Computed values

At the r2SCAN+rVV10 level, HfF4 on the Si(100)-(2×1):Cl surface, one Cl on every dimer atom (coverage 0.85 per nm², reacted: HfF4Cl (with Cl from the surface, on Si)) (remark: not checked against measurements; other products may be lower) shows an E_ads for reactive adsorption from the gas phase (negative if exothermic) of -0.79 eV.
According to rev-vdW-DF2//r2SCAN+rVV10, AlMe2(OiPr) adsorbed on dried amorphous SiO2, with strained, exposed Si and 1.4 free OH per nm² (coverage 0.69 per nm², reacted: its Al on 1 O, its O on 1 Si, inserted into a surface bond, and in the surface 1 Si-O bond opened) (remark: the same calculation in r2SCAN+rVV10 missed its lab check; one small patch, and a learned potential made the glass; counts from the monomer, though the vapour can be largely dimers; the surface is metastable, as it has a lower form; other products may be lower) has an E_ads for reactive adsorption from the gas phase (negative if exothermic) of -3.23 eV.